In2NAs [P3m1, No. 156], (10-10) plane strained biaxially by +1.5% by TM → density of states N(E) averaged over approximately EF ± 0.2 eV 0.191 states/eV per atom, mean carrier speed at the Fermi energy 3.626 10⁵ m/s